1. actinium oxide iodide (AcOI) (P4/nmm): HSE06 calculated band gap 4.81 eV
2. Fr3TlCl4 (P2/c): r²SCAN+rVV10 calculated band gap 4.33 eV
3. ludwigite-type AlBNi<sub>2</sub>O<sub>5</sub>: HSE06 calculated band gap 4.81 eV
4. Lu<sub>2</sub>O<sub>11</sub>Ti<sub>4</sub> (C2/c): GW (G₀W₀@r²SCAN) calculated band gap 5.08 eV
5. BaAgP (P213): r²SCAN+rVV10 calculated band gap 1.09 eV
6. Ca3PbTe4 (Cmmm): HSE06 calculated band gap 2.69 eV
7. Al<sub>2</sub>Cu<sub>3</sub>O<sub>18</sub>Se<sub>6</sub> (P2<sub>1</sub>/c): r²SCAN+U calculated band gap 1.64 eV
8. Ag6ZrF12 (R-3): HSE06 calculated band gap 0.00 eV
9. PS (P2<sub>1</sub>/c): HSE06 calculated band gap 3.15 eV
10. Bi<sub>3</sub>Mn<sub>2</sub> (R-3c): r2SCAN calculated band gap 0.00 eV
11. FrTiPo2 (C2/c, No. 15): HSE06 calculated band gap 1.83 eV
12. Na2SnGeCl6 (R3): HSE06 calculated band gap 4.36 eV
13. Au<sub>2</sub>RhSr<sub>5</sub> (C2/c): r2SCAN calculated band gap 0.00 eV
14. C<sub>2</sub>CuInNb<sub>4</sub> (P-6m2): r2SCAN calculated band gap 0.00 eV
15. Na<sub>2</sub>O<sub>6</sub>TeTh (R-3): r2SCAN calculated band gap 4.07 eV
16. Cs4OI2 (I4/mmm): HSE06 calculated band gap 2.03 eV
17. GaNd<sub>4</sub>S<sub>9</sub>Sb (Aea2): HSE06 (remark: 4f levels left out) calculated band gap 3.04 eV
18. Ag<sub>4</sub>Al<sub>9</sub>Ba (I4/mcm): r2SCAN calculated band gap 0.00 eV
19. FrCmTe<sub>2</sub> (R-3m): HSE06 calculated band gap 1.97 eV
20. Y3InGa (Fmm2): r2SCAN calculated band gap 0.00 eV
21. La<sub>2</sub>PuRb<sub>3</sub>S<sub>6</sub> (C2/m): HSE06 calculated band gap 2.63 eV
22. Ca<sub>3</sub>I<sub>2</sub>O<sub>6</sub>Se<sub>2</sub> (C2/c): r2SCAN calculated band gap 4.00 eV
23. Ba<sub>11</sub>P<sub>10</sub> (Immm): r²SCAN+rVV10 calculated band gap 0.85 eV
24. C<sub>7</sub>H<sub>10</sub>OS<sub>4</sub>Si (P-1): HSE06 calculated band gap 3.77 eV